AgGaSiSe4 [I-4]
functional: TASK
calculated Eg^dir − Eg (TASK): 0.27 eV

magnesium thiocyanate (Mg(SCN)2) [P21/c]
functional: TASK
calculated Eg^dir − Eg (TASK): 0.00 eV